We ran PBE0-D3(BJ) on the gas-phase reaction Cr(iPr-amd)3 → Cr(iPr-amd)2 + iPr-amd (iPr-amd: N,N'-diisopropylacetamidinato) and found that its shortest Cr-N bond to the ligand that leaves, measured in the reactant before dissociation is 2.069 Å, its largest Cr-N separation between the centre and the leaving ligand in the reactant is 2.077 Å, its overall Wiberg-Mayer bond order between the leaving ligand and the rest of the complex is 0.80, its QTAIM charge of the leaving ligand in the reactant is -0.60 e and its electronic dissociation energy with fragments kept at their geometries in the reactant is 428 kJ mol⁻¹.